Calculated properties

* Cr7Tm3Si2 [P63/mmc, No. 194]: GGA-PBE lattice constant a 5.133 Å, lattice constant c 16.25 Å
* InScO3 [R32, No. 155], 2 GPa: GGA-PBEsol lattice constant a 5.382 Å, lattice constant c 14.37 Å, density 5.743 g/cm³, mean distance to the nearest neighbour 2.085 Å, shortest distance from Sc to its first shell of neighbours 2.060 Å, longest distance from Sc to its first shell of neighbours 2.175 Å
* cassiterite (SnO2), 4 GPa: GGA-PBEsol lattice constant a 4.731 Å, lattice constant c 3.202 Å, density 6.984 g/cm³, mean distance to the nearest neighbour 2.047 Å, mean distance from the Sn site to its 6 nearest neighbours 2.056 Å; vs measured: SnO2 (cassiterite, P42/mnm) at ambient pressure: density 6.95 g/cm³ (single crystal); SnO2 (tetragonal, P42/mnm) at ambient pressure: a = 4.738, c = 3.187 Å
* CoAuAg2 [Pmm2], spins ferromagnetic: GGA-PBEsol lattice constant a 2.731 Å, lattice constant b 4.660 Å, lattice constant c 4.816 Å, density 12.78 g/cm³, mean distance to the nearest neighbour 2.723 Å
* Sr3Ti2SnO9 [P4/mmm]: GGA-PBE lattice constant a 4.006 Å, lattice constant c 11.97 Å, density 5.370 g/cm³, mean distance to the nearest neighbour 2.140 Å, shortest distance from Sn to its first shell of neighbours 2.003 Å, longest distance from Sn to its first shell of neighbours 2.092 Å
* MgCdTe2 [P3m1, No. 156], +1.6% biaxial strain parallel to (0001): GGA-PBEsol lattice constant a 4.649 Å, lattice constant c 7.362 Å, density 4.723 g/cm³, mean distance to the nearest neighbour 2.809 Å, shortest distance from Mg to its first shell of neighbours 2.802 Å, longest distance from Mg to its first shell of neighbours 2.809 Å
* CuAu-ordered GaInP2 [P-4m2, No. 115]: GGA-PBE lattice constant a 4.042 Å, lattice constant c 5.765 Å, density 4.346 g/cm³, mean distance to the nearest neighbour 2.449 Å
* CoFe15 [Pm-3m, No. 221]: GGA-PBEsol lattice constant a 5.594 Å, density 8.503 g/cm³, mean distance to the nearest neighbour 2.421 Å, shortest distance from Fe to its first shell of neighbours 2.420 Å, longest distance from Fe to its first shell of neighbours 2.425 Å
* InAlO3 [R-3c, No. 167], +2% biaxial strain parallel to (0001): GGA-PBE lattice constant a 5.335 Å, lattice constant c 12.87 Å, density 5.960 g/cm³, mean distance to the nearest neighbour 1.988 Å, shortest distance from Al to its first shell of neighbours 1.956 Å, longest distance from Al to its first shell of neighbours 1.956 Å
* Nb2TiHfN4 [Pmm2, No. 25], +1.5% biaxial strain parallel to (001): GGA-PBEsol lattice constant a 3.128 Å, lattice constant b 4.438 Å, lattice constant c 6.136 Å, density 9.130 g/cm³, mean distance to the nearest neighbour 2.170 Å, shortest distance from Nb to its first shell of neighbours 2.191 Å
* CuLiCl2 [R-3m, No. 166], 3 GPa: r²SCAN lattice constant a 3.562 Å, lattice constant c 17.17 Å, density 3.733 g/cm³, mean distance to the nearest neighbour 2.505 Å, shortest distance from Cl to its first shell of neighbours 2.505 Å, longest distance from Cl to its first shell of neighbours 2.506 Å
* NbTaC2 [P-6m2, No. 187]: GGA-PBE lattice constant a 3.145 Å, lattice constant c 10.73 Å, density 10.76 g/cm³, mean distance to the nearest neighbour 2.227 Å